Simulation summary

## MgCdZn3Se5 (Imm2)
DFT-PBEsol results
calculated largest energy gap near the Fermi level: 1.161 eV
calculated occupied-unoccupied gap: 1.161 eV

## ordered CdS0.2Te0.8 (#8)
LAK results
calculated largest energy gap near the Fermi level: 0.866 eV
calculated occupied-unoccupied gap: 0.866 eV